First-principles data

Formula, Space group, System, Functional, Remark, Result
SnLa3O, Pm-3m, "+1.6% biaxial strain parallel to (001), zero out-of-plane strain", SevenNet-0 (machine-learned potential), -, "strain-induced change in total energy 5.697 meV atom⁻¹; average in-plane normal stress (+ tensile, − compressive) 2.091 GPa"
BAlAs2, Pmm2, (001)-plane biaxial strain: -3%, PET-OMat-S+D3(BJ) (machine-learned potential), -, "strain-induced change in total energy 17.23 meV atom⁻¹; average in-plane normal stress (+ tensile, − compressive) -5.394 GPa"
Mo3S3Se2Te, P3m1, uniaxial [1-100] strain of +0.8%, GFN1-xTB (tight binding), doubtful: it relaxed to a cell whose proportions differ from the given one's by over 8%, strain-induced change in total energy 0.503 meV atom⁻¹; σ_uniaxial (tensile > 0) 1.066 GPa
AlYF6, Fm-3m, "+3% biaxial strain parallel to (001), zero out-of-plane strain", revTPSS, -, "strain-induced change in total energy 18.47 meV atom⁻¹; average in-plane normal stress (+ tensile, − compressive) 6.599 GPa"
BiScBa2O6, R-3, (0001)-plane biaxial strain: -2%, hybrid DFT (HSE06), doubtful, "strain-induced change in total energy 10.86 meV atom⁻¹; average in-plane normal stress (+ tensile, − compressive) -6.119 GPa"
ZrTi2Sr3O9, P-3m1, (0001)-plane biaxial strain: -1.2%, rigid-ion Morse (force field), -, "strain-induced change in total energy 4.004 meV atom⁻¹; average in-plane normal stress (+ tensile, − compressive) -4.250 GPa"
Mo2WSTe3Se2, Cm, (001)-plane biaxial strain: -1.5%, r2SCAN+rVV10, -, "strain-induced change in total energy 6.280 meV atom⁻¹; average in-plane normal stress (+ tensile, − compressive) -2.937 GPa"
orthorhombic ZnGeN2, Pna21, (001)-plane biaxial strain: +1.5%, DFT (r2SCAN), -, "strain-induced change in total energy 6.360 meV atom⁻¹; average in-plane normal stress (+ tensile, − compressive) 5.836 GPa"
cristobalite-type PNO, I212121, "+1.6% [100] uniaxial strain, lateral dimensions fixed", DFT (r2SCAN), -, strain-induced change in total energy 1.305 meV atom⁻¹; σ_uniaxial (tensile > 0) 2.122 GPa
HfCu2MgTe4, I-42m, "-3% biaxial strain parallel to (001), zero out-of-plane strain", DFT (PBEsol), -, "strain-induced change in total energy 19.01 meV atom⁻¹; average in-plane normal stress (+ tensile, − compressive) -3.735 GPa"
Ag2BaBr8, I422, "+2% [110] uniaxial strain, lateral dimensions fixed", r2SCAN50+SOC, doubtful: it relaxed to a cell whose proportions differ from the given one's by over 8%, strain-induced change in total energy 1.027 meV atom⁻¹; σ_uniaxial (tensile > 0) 0.475 GPa
CdSe, P42/mnm, sheared by +3.6% between the [110] and [001] axes, bond-order (force field), -, strain-induced change in total energy 1.818 meV atom⁻¹; shear stress component 0.552 GPa
TiZrTe4, P2/m, "-3% [001] uniaxial strain, lateral dimensions fixed", HSE06+D3(BJ), -, strain-induced change in total energy 8.030 meV atom⁻¹; σ_uniaxial (tensile > 0) -3.372 GPa
CaSnO3, Cmcm, "+2% uniaxial strain along [100], other dimensions held", DFT (r2SCAN), -, strain-induced change in total energy 5.328 meV atom⁻¹; σ_uniaxial (tensile > 0) 6.874 GPa
ZnBeS2, P-4m2, uniaxial [001] strain of +1.5%, DFT (PBEsol), -, strain-induced change in total energy 0.911 meV atom⁻¹; σ_uniaxial (tensile > 0) 1.330 GPa
GaIn3Ca2Te8, Pm, (010)-plane biaxial strain: +1.2%, BLYP, -, "strain-induced change in total energy 1.233 meV atom⁻¹; average in-plane normal stress (+ tensile, − compressive) 0.441 GPa"